Simulation summary

At the HSE06 + SOC level, cubic Si (space group Ia-3) shows an intrinsic Seebeck coefficient at 300 K with DOS scattering of -93 μV/K, an intrinsic Seebeck coefficient at 600 K with DOS scattering of -81 μV/K and an intrinsic Seebeck coefficient at 900 K with DOS scattering of -58 μV/K.

According to HSE06 hybrid DFT, tetragonal Pr2Ti2O5S2 (space group I4/mmm) has an intrinsic Seebeck coefficient at 900 K with DOS scattering of -38 μV/K.

At the HSE06 + SOC level, SrWON2 (space group P1) shows an intrinsic Seebeck coefficient at 600 K with DOS scattering of -730 μV/K.

At the r2SCAN + SOC level, tetragonal BaAgSF (space group P4/nmm) shows an intrinsic Seebeck coefficient at 900 K with DOS scattering of -1014 μV/K.